Calculated properties

| crystal | symmetry | theory | remark | bulk/shear modulus ratio | longitudinal wave speed cL [km/s] | speed of sound (transverse waves) [km/s] | average acoustic velocity [km/s] | Debye temp. [K] | κL,min [W m⁻¹ K⁻¹] |
|---|---|---|---|---|---|---|---|---|---|
| V11Ge8 | Pnma, No. 62 | r²SCAN | metallic, and in good metals electrons carry most of the heat | 1.27 | 6.11 | 3.79 | 4.18 | 514 | 1.3 |